First-principles data

Crystal  Space group  System  Functional  Result
Al4CoNiRu2  R-3m, #166  ruthenium-site manganese (Mn(Ru)), 1 out of 8  DFT-PBEsol  density of electronic states g(E) within roughly 0.4 eV on either side of the Fermi level 0.335 states/eV per atom; M_tot per cell 0.001 Bohr magnetons; maximum site-projected spin moment 0.001 Bohr magnetons; spin polarisation in the vicinity of the Fermi level -2.77 %
BiIn2Pd2  P3m1, #156  indium-site lead (Pb(In)) (site 4 of 4), with 8.33% lead  r2SCAN+rVV10  density of electronic states g(E) within roughly 0.4 eV on either side of the Fermi level 0.392 states/eV per atom
MoSi2-type CuHf2  -  hafnium-site zirconium (Zr(Hf)), 1 out of 18  DFT-r2SCAN  density of electronic states g(E) within roughly 0.4 eV on either side of the Fermi level 0.550 states/eV per atom
Co3O6Pd2Pt  C2/m, #12  -  WC  density of electronic states g(E) within roughly 0.4 eV on either side of the Fermi level 0.241 states/eV per atom